Compound & Symmetry & Functional & Result \\
\hline
Pb$_2$HgF$_6$ & Immm & r²SCAN & ⟨q$_{Bader}$⟩(Pb) 1.63 e; ⟨q$_{Bader}$⟩(Hg) 1.36 e; ⟨q$_{Bader}$⟩(F) -0.77 e \\
Ba$_2$ZrTaS$_6$ & R$\bar{3}$m & r²SCAN & ⟨q$_{Bader}$⟩(Ba) 1.58 e; ⟨q$_{Bader}$⟩(Zr) 2.05 e; ⟨q$_{Bader}$⟩(Ta) 2.06 e; ⟨q$_{Bader}$⟩(S) -1.21 e \\
Nb$_4$Ir$_5$In & P4/mmm & r²SCAN & ⟨q$_{Bader}$⟩(Nb) 1.28 e; ⟨q$_{Bader}$⟩(Ir) -1.17 e; ⟨q$_{Bader}$⟩(In) 0.71 e \\
CsInCl$_4$ & I4$_1$/a & r²SCAN+rVV10 & ⟨q$_{Bader}$⟩(Cs) 0.89 e; ⟨q$_{Bader}$⟩(In) 1.70 e; ⟨q$_{Bader}$⟩(Cl) -0.65 e \\
Pd$_7$Ge$_2$Bi & I4/mmm & r²SCAN & ⟨q$_{Bader}$⟩(Pd) -0.23 e; ⟨q$_{Bader}$⟩(Ge) 0.51 e; ⟨q$_{Bader}$⟩(Bi) 0.58 e \\
Nb$_6$Mo$_5$Co & Immm & r²SCAN & ⟨q$_{Bader}$⟩(Nb) 0.63 e; ⟨q$_{Bader}$⟩(Mo) -0.61 e; ⟨q$_{Bader}$⟩(Co) -0.77 e \\
K$_2$MoOS$_3$ & Pnma & r²SCAN+rVV10 & ⟨q$_{Bader}$⟩(K) 0.85 e; ⟨q$_{Bader}$⟩(Mo) 1.92 e; ⟨q$_{Bader}$⟩(O) -0.98 e; ⟨q$_{Bader}$⟩(S) -0.88 e \\
silicon arsenide & Cmc2$_1$ & r²SCAN+rVV10 & ⟨q$_{Bader}$⟩(Si) 0.83 e; ⟨q$_{Bader}$⟩(As) -0.83 e \\